Crystal	Symmetry	System	Theory	Remark	Result
titanium aluminum gallium oxide TiAlGa2O6	R3	-	DFT (PBEsol)	-	density of states within about 0.4 eV of the Fermi level 0.344 states/eV per atom; spin polarisation near the Fermi level 94.17 %; largest spin moment on one atom 0.636 μB; energy of mixing from TiAl3O6 and TiGa3O6 in the R3 structure 4.629 meV/atom
CrB-type niobium monoboride	Cmcm	substitutional N on the B site, 1 in 14	DFT (PBE)	-	density of states within about 0.4 eV of the Fermi level 0.289 states/eV per atom
ScHf3Al12	P4mm	neutral Sc-on-Hf antisite (site 2 of 3), 32-atom cell	DFT (PBE)	-	density of states within about 0.4 eV of the Fermi level 0.285 states/eV per atom
CsCl-type ruthenium monoaluminide	-	substitutional Ge on the Al site, 1 in 16	DFT (PBE)	-	density of states within about 0.4 eV of the Fermi level 0.702 states/eV per atom
LaRh2B2C	I4/mmm	Lu substituting for La, 1 in 5	SCAN	-	density of states within about 0.4 eV of the Fermi level 0.330 states/eV per atom
TiMoN2	P-6m2	-	DFT (PBEsol)	-	density of states within about 0.4 eV of the Fermi level 0.336 states/eV per atom
Si6CGe5	P3m1	-	DFT (PBE)	-	density of states within about 0.4 eV of the Fermi level 0.079 states/eV per atom
ordered GeS0.5Se1.5	P3m1	substitutional Sb on the Se site (site 1 of 3), 1 in 12	PBE+D3(BJ)	-	density of states within about 0.4 eV of the Fermi level 0.343 states/eV per atom
titanium molybdenum silicide TiMoSi	Ima2	substitutional Ga on the Si site, 1 in 8	r²SCAN+D3(BJ)-ATM	-	density of states within about 0.4 eV of the Fermi level 0.702 states/eV per atom
Co	Fm-3m	Ni substituting for Co, 1 in 27	DFT (PBEsol)	-	density of states within about 0.4 eV of the Fermi level 1.117 states/eV per atom; spin polarisation near the Fermi level -62.52 %; net spin moment of the cell 43.19 μB; largest spin moment on one atom 1.696 μB
CdMg4SeTe4	R-3m	substitutional Sb on the Mg site (next to 6 Te), 25% Sb	r²SCAN+D3(BJ)	-	density of states within about 0.4 eV of the Fermi level 0.184 states/eV per atom
ordered Pt2Si0.5Ge0.5	Cmmm	-	r2SCAN meta-GGA	-	density of states within about 0.4 eV of the Fermi level 0.257 states/eV per atom
niobium tungsten molybdenum sulfide NbWMo2S8	P3m1	substitutional Sc on the Mo site (site 2 of 2), 1 in 6	DFT-LDA	-	density of states within about 0.4 eV of the Fermi level 0.324 states/eV per atom
Bi3Sb3Se4S2	P3m1	-	r²SCAN+D4	-	density of states within about 0.4 eV of the Fermi level 0.151 states/eV per atom
LiBa3Ru2O9	P63/mmc	Mo substituting for Ru, 1 in 4	revPBE	not the ground state; doubtful	density of states within about 0.4 eV of the Fermi level 0.347 states/eV per atom; spin polarisation near the Fermi level 25.17 %
In2Ga2AsSb3	R3m	substitutional Si on the In site (site 2 of 2), 1 in 8	DFT-LDA	-	density of states within about 0.4 eV of the Fermi level 0.105 states/eV per atom